DFT results

| Compound | Space group | System | Theory | Remark | Result |
|---|---|---|---|---|---|
| monoclinic TiTaVN₃ | C2 | - | r²SCAN | - | lattice constant a 5.213 Å; lattice parameter b 9.095 Å; c-axis length 3.011 Å; mass density 9.168 g/cm³; mean nearest-neighbour distance 2.103 Å; mean interatomic distance between tantalum and its 6 nearest neighbouring atoms 2.145 Å |
| Co2AlSi2 | P-3m1 | Ni substituting for Al, 1 in 6 | GGA-PBE | - | D(E) averaged from about 0.4 eV below to about 0.4 eV above EF 0.436 states/eV per atom |
| Mg₅ZnO₆ | - | (100)-oriented film, about 13 Å thick | LAK | - | EA 1.6 eV |
| PtAgCu2 | Pmm2 | - | EAM (force field) | - | bulk modulus K 130 GPa |
| monoclinic CaCdBr₄ | C2/m | freestanding sheet, 1 layer | PBE+D3(BJ) | - | ionization energy 7.4 eV |
| monoclinic Mo₄Re(100) surface | C2/m | 12.7 Å film | GGA-PBEsol | - | surface formation energy 3.3 J/m² |
| hexagonal-diamond germanium(101̄0) surface | - | 10.4 Å film, hydrogen-capped | GGA-PBEsol | - | EA 3.6 eV |
| orthorhombic ordered Ga₀.₅Al₀.₅N(010) surface | Pmc2₁ | 16.3 Å film | PBE+D3(BJ) | - | EA 3.4 eV |
| rhombohedral Co₂PtNi₂(112̄0) surface | R3m | 7.7 Å film | GGA-PBE | - | net magnetization 1.1 Bohr magnetons per atom |
| tetragonal Ti₂HfCN₂ | I4/mmm | neutral Vac_{Ti} center, 30-atom cell, from the pure elements | r²SCAN | - | E_form 3.6 eV |
| orthorhombic ZrTi₂NbB₈ | Cmmm | - | r²SCAN | - | mass density 5.535 g/cm³; mean nearest-neighbour distance 1.976 Å; lattice constant a 6.170 Å; lattice parameter b 10.68 Å; c-axis length 3.336 Å; mean interatomic distance between niobium and its 12 nearest neighbouring atoms 2.445 Å |
| monoclinic TaNbV₂O₁₀ | Pm | - | GGA-PBEsol | doubtful: it relaxed to a cell whose proportions differ from the given one's by over 8% | average volume per atom 16 Å^3/atom |